Computed values

| Crystal | Space group | System | Functional | Remark | Result |
|---|---|---|---|---|---|
| face-centered cubic Au | - | H in an interstitial position (H<sub>i</sub>), in the lowest-energy configuration along its migration path | DFT-PBEsol | this method missed its lab check | relaxation volume 4.3 Å^3 |
| diamond-cubic Ge | Fd-3m | substitutional Sn atom (Sn<sub>Ge</sub>), most favourable atomic arrangement for each defect charge | DFT-r2SCAN | - | relaxation volume in charge state 0 11.0 Å^3; biaxial strain coefficient of the formation energy, (001) plane, tensile strain positive, charge state q = 0 -64 meV/%; strain derivative of the defect formation energy under uniaxial tension along [110], charge state 0 -32 meV/% |
| zircon-type HfSiO<sub>4</sub> | - | complex formed by substitutional F on the O site and H in an interstitial position (F<sub>O</sub>–H<sub>i</sub>), most favourable atomic arrangement for each defect charge | DFT-HSE06 | not checked against measurements | relaxation volume in charge state 0 2.5 Å^3; biaxial strain coefficient of the formation energy, (001) plane, tensile strain positive, charge state q = 0 -5 meV/%; rate of change of the formation energy with uniaxial-stress tensile strain along [100], q = 0, lowest value over orientations -11 meV/%; rate of change of the formation energy with uniaxial-stress tensile strain along [100], q = 0, highest value over orientations 7 meV/% |
| theta-Al<sub>2</sub>O<sub>3</sub> | - | complex formed by a vacant Al site and H in an interstitial position (Va<sub>Al</sub>–H<sub>i</sub>), most favourable atomic arrangement for each defect charge | DFT-HSE06 | not checked against measurements | relaxation volume in charge state -2 with the Fermi level at the valence band maximum -1.5 Å^3; charge-state -2 relaxation volume, Fermi level pinned to the conduction band edge -16.0 Å^3; strain derivative of the defect formation energy, dE_f/dε, for biaxial tension in the (001) plane, q = -2, E<sub>F</sub> at the VBM 212 meV/%; ∂E<sub>form</sub>/∂ε for [100] uniaxial loading with free lateral relaxation, tensile strain positive, charge -2, Fermi energy at the VBM -38 meV/% |
| monoclinic HfO<sub>2</sub> | P2<sub>1</sub>/c | substitutional Fe on the Hf site (Fe<sub>Hf</sub>), most favourable atomic arrangement for each defect charge | DD-r²SCAN | not checked against measurements | relaxation volume in charge state -2 with the Fermi level at the valence band maximum 4.5 Å^3; charge-state -2 relaxation volume, Fermi level pinned to the conduction band edge 2.0 Å^3 |
| C54 TiSi<sub>2</sub> | Fddd | substitutional Ir on the Ti site (Ir<sub>Ti</sub>) | DFT-PBEsol | not checked against measurements | relaxation volume -4.7 Å^3; slope of the defect formation energy versus biaxial strain in the (001) plane (tensile positive) 75 meV/%; strain derivative of the defect formation energy under uniaxial tension along [100] 45 meV/% |
| B3 AlAs | - | substitutional Co on the Al site (Co<sub>Al</sub>), most favourable atomic arrangement for each defect charge | DD-r²SCAN | not checked against measurements | relaxation volume in charge state 0 -2.2 Å^3; biaxial strain coefficient of the formation energy, (001) plane, tensile strain positive, charge state q = 0 11 meV/%; rate of change of the formation energy with uniaxial-stress tensile strain along [110], q = 0, lowest value over orientations -16 meV/%; rate of change of the formation energy with uniaxial-stress tensile strain along [110], q = 0, highest value over orientations 27 meV/% |
| MgO | Fm-3m | complex formed by substitutional Na on the Mg site and H in an interstitial position (Na<sub>Mg</sub>–H<sub>i</sub>), most favourable atomic arrangement for each defect charge | DD-r²SCAN | not checked against measurements | relaxation volume in charge state 0 7.7 Å^3; min. slope of formation energy vs. (001) biaxial tensile strain across orientational variants of the defect, charge 0 -130 meV/%; biaxial strain coefficient of the defect formation energy ((001) plane, tensile positive), highest value over all orientations, charge state 0 -117 meV/%; rate of change of the formation energy with uniaxial-stress tensile strain along [110], q = 0, lowest value over orientations -76 meV/%; rate of change of the formation energy with uniaxial-stress tensile strain along [110], q = 0, highest value over orientations -34 meV/% |
| Al<sub>3</sub>Zr | I4/mmm | substitutional Ni on the Al site (Ni<sub>Al</sub>), 4e sublattice of Al, Strukturbericht D0_23 | DFT-r2SCAN | - | relaxation volume in a 200-site supercell -3.1 Å^3; minimum interatomic distance between the defect atom and Al 2.55 Å; Δr(Ni), displacement of the defect atom from the site centre 0.48 Å; net atomic charge of the Ni defect atom from Bader analysis -1.62 e |
| GaP | F-43m | substitutional Y on the Ga sublattice at an anti-phase boundary on (110), laterally displaced from the ideal structure, net charge 0 e (e > 0) | r²SCAN (VASP) | - | V<sub>rel</sub> (far from the fault) 19.3 Å^3 |
| wurtzite AlN | P6<sub>3</sub>mc | complex formed by substitutional Ge on the Al site and substitutional Si on the Al site (Ge<sub>Al</sub>–Si<sub>Al</sub>), most favourable atomic arrangement for each defect charge | DFT-HSE06 | not checked against measurements | relaxation volume in charge state 0 4.9 Å^3; biaxial strain coefficient of the formation energy, (001) plane, tensile strain positive, charge state q = 0 55 meV/%; rate of change of the formation energy with uniaxial-stress tensile strain along [100], q = 0, lowest value over orientations 14 meV/%; rate of change of the formation energy with uniaxial-stress tensile strain along [100], q = 0, highest value over orientations 31 meV/% |
| NiSi | Pnma | interstitial S (S<sub>i</sub>) diffusion, at rest S takes a site of Ni and pushes that atom out, at the highest saddle for diffusion along [010], S next to 4 Ni and 3 Si, host Si displaced off the lattice sites | DFT-r2SCAN | rough, from a coarse k-mesh | relaxation volume 20.2 Å^3 |
| ordered Hf<sub>0.5</sub>Zr<sub>0.5</sub>O<sub>2</sub> | Pc | substitutional Ta on the Hf site (Ta<sub>Hf</sub>), ordered alloy, lowest-energy configuration for each charge state | DFT-r2SCAN | not checked against measurements | relaxation volume in charge state 0 -1.5 Å^3 |
| 4H-SiC | - | substitutional Cl on the C site (Cl<sub>C</sub>), most favourable atomic arrangement for each defect charge | DFT-HSE06 | not checked against measurements | relaxation volume in charge state +3 with the Fermi level at the valence band maximum 10.0 Å^3; charge-state +3 relaxation volume, Fermi level pinned to the conduction band edge 11.2 Å^3; strain derivative of the defect formation energy, dE_f/dε, for biaxial tension in the (001) plane, q = +3, E<sub>F</sub> at the VBM -379 meV/%; ∂E<sub>form</sub>/∂ε for [100] uniaxial loading with free lateral relaxation, tensile strain positive, charge +3, Fermi energy at the VBM -150 meV/% |
| Al3Hf | I4/mmm | Hf vacancy, D022 structure | DFT-r2SCAN | - | relaxation volume in a 256-site supercell -5.7 Å^3; d<sub>min</sub>(vacancy–Al) 2.55 Å |
| rutile SnO2 | P42/mnm | In on Sn's site next to interstitial H, in its lowest form at each charge | DD-r²SCAN | not checked against measurements | relaxation volume in charge state 0 5.9 Å^3; biaxial strain coefficient of the formation energy, (001) plane, tensile strain positive, charge state q = 0 -109 meV/%; rate of change of the formation energy with uniaxial-stress tensile strain along [100], q = 0, lowest value over orientations -48 meV/%; rate of change of the formation energy with uniaxial-stress tensile strain along [100], q = 0, highest value over orientations 4 meV/% |